| Formula | Symmetry | System | Functional | Remark | Result |
|---|---|---|---|---|---|
| rutile TiO2 | P42/mnm | Mn on Ti's site, charge 0, spin 3/2, about D2h symmetry, nucleus: Ti with 6 O at 1.93 to 1.99 Å, 2.93 Å from the atom with the most spin, mean of 2 alike | r2SCAN on HSE06 geometries | not checked against measurements | quadrupole coupling constant eQV_zz/h for titanium-47 -20.3 MHz |
| β-gallium sesquioxide | - | Ca dopant on a Ga site neighboring a Ti dopant on a Ga site (CaGa–TiGa), charge +1, spin 1/2, on the Ga site with 6 O at a mean 2.00 Å and the Ga site with 6 O at a mean 2.00 Å, about C1 symmetry, nucleus: Ti with 6 O at 1.81 to 2.11 Å, part of the defect, 5.12 Å from the atom with the most spin | r2SCAN on HSE06 geometries | not checked against measurements | quadrupole coupling constant eQV_zz/h for titanium-47 12.7 MHz |
| beta-Si3N4 | P63/m | P on Si's site next to Ti on Si's site, charge -2, spin 1/2, about C1 symmetry, nucleus: Ti with 4 N at 1.93 to 1.99 Å, part of the defect and with the most spin | DD-PBE0 on HSE06 geometries | not checked against measurements | quadrupole coupling constant eQV_zz/h for titanium-47 -60.4 MHz |
| hafnon (hafnium(IV) silicate) | - | Ti dopant on a Hf site neighboring a Hf-site vacancy (TiHf–VHf), charge -1, spin 1/2, about C1 symmetry, nucleus: Ti with 7 O at 1.81 to 2.15 Å, part of the defect, 4.0 Å from the atom with the most spin | DFT-HSE06 | not checked against measurements; this charge is never the stable one | quadrupole coupling constant eQV_zz/h for titanium-47 -50.6 MHz; EFG asymmetry parameter η 0.24 |